Computed values

DFT-LDA run on ScZr4In (space group Cmmm) (remark: doubtful: it includes the strain energy of another functional's geometry) finished: formation energy from the elements = -0.17 eV/atom
PET-OMat-S+D3(BJ) (machine-learned potential) run on SnH3Cl (space group Cmc21) finished: V/N = 17.6 A^3/atom